Calculated properties

We ran HSE06 hybrid DFT on an O vacancy with added 2 H near the interface of SiO2 on Si(001) (model 3) (5.6 Å deep in a-SiO2, measured from interface 1) (remark: one site in one model; one charge is only metastable; the passivant doesn't stay bonded at the defect; includes a wider rearrangement of the stack; its rebonding leaves an atom further out short of a bond; the defect moves or rebonds away from this site; its depth differs with its charge; this method missed its lab check) and found that its energy of the +3/+2 charge transition level above the valence-band maximum of silicon is -3.27 eV.

We ran ωB97M-V/C-PCM//B3LYP-D4 on the aqueous oxidation of the Si-P bond of SiH2(OH)-PH2 (a cluster model of phosphorus-doped silicon) by H2O2 with NH3 (nonconcerted oxidation, 3 additional explicit H₂O, 1 M preformed etchant complex) (remark: this method missed its lab check) and found that its activation free energy at 25 °C (largest rise from the reactants or any earlier minimum) is 56.4 kJ mol⁻¹ and its log10(k_Eyring/s⁻¹) per bond at 25 °C with 1 mol/L pre-associated etchant is 2.9.

When dissolved Sn in HfC [Fm-3m] (rich limits from the elemental reference phases or the onset of spontaneous vacancy formation, neglecting secondary compound phases) is calculated with r2SCAN meta-GGA (remark: this method missed its lab check; this route is in doubt), the activation energy for Hf-vacancy-mediated diffusion at equilibrium under Hf-rich conditions, referenced to the most stable site is 12.48 eV and the C-rich equilibrium activation enthalpy of diffusion via V_Hf, with its most stable site as the zero of energy is 11.03 eV.

When HCOOH* → CHOH* + O* on Ir(111) at a MeCp precoverage of 1.9 nm⁻² (surface cell area 1.61 nm²) is calculated with rev-vdW-DF2 (remark: this method missed its lab check on clean surfaces' barriers; the clean surface's cell may differ in width), the change in transition-state energy from the clean surface, with both energies relative to the gas is -0.05 eV.

When H2_ads → 2 H_ads on Rh(211) (CH2CHCH2 precoverage = 2.8 nm⁻²) (surface cell area 1.07 nm²) is calculated with harmonic transition-state theory on optB88-vdW//rev-vdW-DF2 (remark: the same calculation in rev-vdW-DF2 missed its lab check on clean surfaces' barriers; an adsorbed state may be short-lived; it may split as it lands; the barrier may be too high, as the path starts above the reactants' lowest state), the log10(k_f/s⁻¹) at 200 °C is 10.0, the log10(k_f/s⁻¹) at 300 °C is 10.6 and the log10(k_f/s⁻¹) at 400 °C is 11.1.

When the V_{O}–Zn_{Ga} pair in beta-Ga2O3 [C2/m] (q = 0, S = 1/2, O site (3 Ga neighbors, d_avg = 1.91 Å) and Ga site (6 O neighbors, d_avg = 2.00 Å), point group ~C1) is calculated with r2SCAN on HSE06 geometries (remark: this charge is never the stable one), the sum of Ga atomic spin populations is 0.58 electrons, the sum of O atomic spin populations is 0.36 electrons and the sum of Zn atomic spin populations is 0.06 electrons.

We ran RPBE//r2SCAN+rVV10 on the reaction OH* + tBuOH → OtBu* + H2O (surface group's replacement) on hydroxylated h-La2O3(0001) with 10.0 OH/nm² (1.20 nm² surface cell) (remark: not checked against measurements; no saddle was found; the barrier may be largely the molecule's release from another site; the product isn't quite the equation's) and found that its activation energy with respect to the adsorbed reactant is 0.89 eV.

When monoclinic (P21/c) ZrO2 with Al on 3.12% of the cation sites and H on 1.56% of the anion sites (stress-free, one quasi-random Zr31AlO63H cell) is calculated with HSE06 hybrid DFT (remark: not checked against measurements), the average high-frequency dielectric constant ε_∞ is 4.48.

We ran binary-encounter-Bethe (BEB) theory on G0W0 levels//ωB97X-D3(BJ) on gaseous AlCl(NMe3) (name: chloro(trimethylamine)aluminium) (remark: not checked against measurements) and found that its total cross section for ionization by electron impact at 8 eV is 0.233 Å², its total cross section for ionization by electron impact at 10 eV is 1.08 Å², its total cross section for ionization by electron impact at 12 eV is 2.17 Å², its total cross section for ionization by electron impact at 15 eV is 4.35 Å², its total cross section for ionization by electron impact at 20 eV is 8.51 Å² and its total cross section for ionization by electron impact at 30 eV is 14.2 Å².

When the etch step (*O)2SiF2 + Cl(g) → (*O)SiClF2 + *O• (Cl• breaking the Si-O back bond, from the Si side) on α-quartz SiO2(0001) carrying 9.7 F per nm² (1.44 nm² surface cell) is calculated with HSE06-D3(BJ)//r2SCAN+rVV10 (remark: this method missed its lab check on barriers; semilocal DFT tends to lower or remove radicals' barriers; without the halogen atom's spin-orbit coupling), the TS energy relative to separated reactants is 1.49 eV.

We ran ωB97M-V//ωB97X-D3(BJ) on the reactant complex of the gas-phase abstraction Rh(EtCp)(CO)2 + Cl → Rh(cyclo[C(CHCH3)CHCHCHCH])(CO)2 + HCl (calculated as a doublet) (remark: not checked against measurements) and found that its enthalpy relative to the separated reactants at 298 K is -156.5 kJ mol⁻¹.

When the reaction Ru(C6H6)(chd)* → Ru(cyclo[CCHCHCHCHCH])(chd)* + H* on Al-terminated RuAl(100) precovered with 6.2 CH3 per nm² (1.61 nm² cell, chd: 1,3-cyclohexadiene) is calculated with rev-vdW-DF2 (remark: this method missed its lab check on clean surfaces' barriers; the barrier may be too high, as the path starts above the reactants' lowest state; it binds differently on the clean surface), the change in transition-state energy from the clean surface, with both energies relative to the gas is 1.41 eV.